When Mg3Pb3Se5Te (#156) is calculated with TM, the ΔE_f is -0.69 eV atom⁻¹.

When Co3Pd (#59) is calculated with DFT-PBEsol, the ΔE_f is 0.05 eV atom⁻¹.

When C38H52N2S2 (#2) is calculated with rVV10 (remark: doubtful: the cell isn't fully relaxed), the ΔE_f is -0.16 eV atom⁻¹.

We ran DFT-PBEsol on TiNi6Ge (#123) and found that its ΔE_f is -0.43 eV atom⁻¹.

When WNi2Si2 (I4/mmm) is calculated with DFT-PBEsol, the ΔE_f is -0.29 eV atom⁻¹.

When RhPtNiGa (#216) is calculated with DFT-HSE06 (remark: doubtful: it includes the strain energy of another functional's geometry), the ΔE_f is -0.56 eV atom⁻¹.

We ran MS-B86bl on B2Al2NP3 (#156) and found that its ΔE_f is -0.45 eV atom⁻¹.

We ran LAK on AgInSeTe (#160) (remark: doubtful: it includes the strain energy of another functional's geometry) and found that its ΔE_f is -0.39 eV atom⁻¹.

We ran rev-vdW-DF2 on HfZrS2Se2 (#10) and found that its ΔE_f is -1.54 eV atom⁻¹.

When TaNi2Al5 (#139) is calculated with SCAN+rVV10 (remark: doubtful: it includes the strain energy of another functional's geometry), the ΔE_f is -0.54 eV atom⁻¹.

When double perovskite Ca2MgWO6 is calculated with DFT-r2SCAN, the ΔE_f is -3.04 eV atom⁻¹.

We ran rMS-RPBEl on In2BiTe (#166) and found that its ΔE_f is -0.11 eV atom⁻¹.

We ran DFT (LDA) on Zn2CdO3 (#36) (remark: doubtful: it includes the strain energy of another functional's geometry) and found that its ΔE_f is -1.52 eV atom⁻¹.

When NbMoSi2C4 (#156) is calculated with MACE-MPA-0 (machine-learned potential), the ΔE_f is 0.11 eV atom⁻¹.

We ran DFT-PBEsol on Ni5GaSi (P4/mmm) and found that its ΔE_f is -0.38 eV atom⁻¹.

We ran DFT-r2SCAN on TaMoAsBi (Imm2) and found that its ΔE_f is 0.16 eV atom⁻¹.

When Mn2Pb3Se3Te2 (#166) is calculated with DFT-PBEsol, the ΔE_f is -0.27 eV atom⁻¹.

We ran DFT-PBEsol on Cr6SnSi (#143) and found that its ΔE_f is -0.08 eV atom⁻¹.

When Mo6SnGa (#123) is calculated with PET-MAD-S 1.6 (machine-learned potential), the ΔE_f is 0.17 eV atom⁻¹.

We ran r²SCAN+rVV10 on KLaHf2O6 (#38) (remark: doubtful: it includes the strain energy of another functional's geometry) and found that its ΔE_f is -3.70 eV atom⁻¹.

We ran DFT-PBEsol on Ca2MoO5 (#5) and found that its ΔE_f is -2.68 eV atom⁻¹.

When YAgSSe (#4) is calculated with MACE-MPA-0 (machine-learned potential), the ΔE_f is -1.29 eV atom⁻¹.

When NiZnCl6 (#148) is calculated with optB88-vdW, the ΔE_f is -0.89 eV atom⁻¹.

We ran MS-B86bl on LiHf3O6 (#8) (remark: doubtful: it includes the strain energy of another functional's geometry) and found that its ΔE_f is -3.02 eV atom⁻¹.